DFT results

## wurtzite aluminum nitride, C–C defect pair (CN–CN), q = -1, S = 1/2, approximate Cs symmetry
DD-PBE0 on HSE06 geometries results
total spin-up minus spin-down population of the Al atoms: 0.15 electrons
total spin-up minus spin-down population of the C atoms: 0.74 electrons
total spin-up minus spin-down population of the N atoms: 0.11 electrons

## alpha-Al2O3 (R-3c), C on O's site next to C on O's site, charge 0, spin 1, about C1 symmetry
DD-PBE0 on HSE06 geometries results
total spin-up minus spin-down population of the Al atoms: 0.44 electrons
total spin-up minus spin-down population of the C atoms: 1.31 electrons
total spin-up minus spin-down population of the O atoms: 0.25 electrons